Computed values

compound & space group & case & functional & remark & formation energy [eV] \\
\hline
cadmium diarsenide (CdAs$_{2}$) & P4$_{1}$2$_{1}$2, no. 92 & neutral interstitial H, 24-atom cell, As-rich & DFT-PBEsol & doubtful & 1.07 \\
SrPtAu11 & P-1 & neutral Au vacancy (site 7 of 7), 26-atom cell, from the pure elements & MACE-MPA-0 (machine-learned potential) & - & 0.33 \\
CoO$_4$SnZn & Imma & neutral Va$_{\mathrm{Zn}}$ center, 28-atom supercell, elemental reference states & DFT-PBEsol & doubtful & 1.28 \\
Sc5Se4S & Immm & neutral Se vacancy (site 2 of 2), 30-atom cell, from the pure elements & PET-OMat-S (machine-learned potential) & - & 3.58 \\
Hf6VC7 & C2/m & neutral C vacancy (site 4 of 4), 42-atom cell, from the pure elements & DFT-PBEsol & - & -0.24 \\
ordered PbS$_{0.5}$Se$_{0.25}$Te$_{0.25}$ & C2, no. 5 & neutral antisite Pb on the Te sublattice, 32-atom cell, from the pure elements & DFT-HSE06 & doubtful: it includes the strain energy of another functional's geometry & 2.73 \\
Ca2Cu3NiAs4 & P-4m2 & neutral As vacancy (site 3 of 3), 30-atom cell, from the pure elements & rMS-RPBEl & doubtful: it includes the strain energy of another functional's geometry & 2.99 \\
Sn$_{2}$CuPd$_{5}$ & Pbam, no. 55 & neutral Pd monovacancy (site 3 of 3), 32-atom cell, from the pure elements & r²SCAN+SOC & doubtful: it includes the strain energy of another functional's geometry & 1.34 \\
TaCr3S8 & R-3m & neutral Cr interstitial, 24-atom cell, from the pure elements & AM05 & doubtful: it includes the strain energy of another functional's geometry & -1.15 \\
AuKBr$_{6}$ & P$\bar{1}$, no. 2 & neutral Br monovacancy (3-fold site), 32-atom cell, from the pure elements & mBEEF & doubtful: it includes the strain energy of another functional's geometry & 1.37 \\
ZnGd$_{2}$O$_{4}$ & C2/m, no. 12 & neutral Gd monovacancy (site 2 of 2), 28-atom cell, from the pure elements & DFT-HSE06 & doubtful: it includes the strain energy of another functional's geometry & 14.80 \\
CoZrMg & Cmcm, no. 63 & neutral Zr monovacancy, 36-atom cell, from the pure elements & DFT-HSE06 & doubtful: it includes the strain energy of another functional's geometry & 0.21 \\
Zn$_{6}$SeTe$_{5}$ & Cm, no. 8 & neutral Te monovacancy (site 5 of 5), 36-atom cell, from the pure elements & PET-OMat-S (machine-learned potential) & - & 2.87 \\
Sr2AgGa & P4/mmm & neutral Ag-on-Ga antisite, 32-atom cell, from the pure elements & SOGGA11 & doubtful: it includes the strain energy of another functional's geometry & 0.26 \\
Ni$_{2}$PtFe$_{2}$Mn & P4mm, no. 99 & neutral Fe monovacancy (next to 4 Fe, 4 Ni and 4 Pt), 54-atom cell, from the pure elements & DFT-r2SCAN & not the ground state & 1.54 \\
Au$_{4}$MgBa$_{2}$Si$_{3}$ & P$\bar{4}$m2, no. 115 & neutral Si monovacancy (4-fold site), 40-atom cell, from the pure elements & PET-MAD-S 1.6 (machine-learned potential) & - & 1.09 \\
ordered Zr$_{0.2}$Ti$_{0.8}$Fe & P4/mmm, no. 123 & neutral Ti monovacancy (site 1 of 2), 40-atom cell, from the pure elements & DFT-PBEsol & - & 4.32 \\
In$_{5}$NAs$_{4}$ & I$\bar{4}$, no. 82 & neutral In monovacancy (next to 1 N), 30-atom cell, from the pure elements & DFT-HSE06 & doubtful: it includes the strain energy of another functional's geometry & 3.90 \\
TiAgAl3 & R3m & neutral Al interstitial, 35-atom cell, from the pure elements & PET-OMat-S (machine-learned potential) & - & 2.41 \\
Ni$_{2}$Hf$_{2}$Si$_{3}$ & P2$_{1}$/m, no. 11 & neutral Si monovacancy (6-fold site), 28-atom cell, from the pure elements & DFT-HSE06 & doubtful: it includes the strain energy of another functional's geometry & 3.43 \\
ordered Ga$_{0.8}$Al$_{0.2}$Sb & Cm, no. 8 & neutral Sb monovacancy (site 3 of 5), 30-atom cell, from the pure elements & r²SCAN+rVV10 & doubtful: it includes the strain energy of another functional's geometry & 3.19 \\
NbHf$_{2}$C$_{3}$ & P$\bar{3}$m1, no. 164 & neutral antisite Nb on the Hf sublattice, 24-atom cell, from the pure elements & DFT-PBEsol & - & 0.76 \\
Tl2PbHfSe4 & C2/c & neutral Hf vacancy, 32-atom cell, from the pure elements & DFT-PBEsol & - & 5.98 \\
MoW$_{2}$Ta$_{3}$ & Pm, no. 6 & neutral W monovacancy (8-fold site), 36-atom cell, from the pure elements & MS0 & doubtful: it includes the strain energy of another functional's geometry & 4.36 \\